First-principles data

- Mn2SiO6 (Pbcn, No. 60): r²SCAN+U (remark: with a gain too small to trust) spin-spiral period 14 angstrom, deviation from collinearity of the nearest mutually rotated spins in the spin spiral 48 °, spin-spiral twist rate q 259 ° per nm